Calculated properties

Q: What does RPBE give for an ordered alloy with In substituting for 1 of 6 Ga atoms in GaN in P6_3mc (wurtzite phase, neutral Ga5InN6 cell with P31m symmetry)?
A: The average lattice constant a (per host unit cell) is 3.306 angstrom and the average c-axis length normalized to the host unit cell is 5.368 angstrom.

Q: What does PBEsol give for an ordered alloy with Si substituting for 1 of 2 Ge atoms in Ge in Fd-3m (charge-neutral GeSi cell with F-43m symmetry)?
A: The average lattice constant a (per host unit cell) is 5.541 angstrom.

Task: estimate the PBEsol result for an ordered alloy with Zn substituting for 1 of 8 Ga atoms in GaAs in F-43m (charge-neutral Ga7ZnAs8 cell with F-43m symmetry).
Answer: average lattice constant a (per host unit cell) 5.650 angstrom

Q: What does r²SCAN give for an ordered alloy with Bi substituting for 1 of 16 Si atoms in Si in Fd-3m (charge-neutral Si15Bi cell with F-43m symmetry)?
A: The average lattice constant a (per host unit cell) is 5.520 angstrom and the misfit volume per Bi solute atom with respect to the pure host is 14.5 Å³.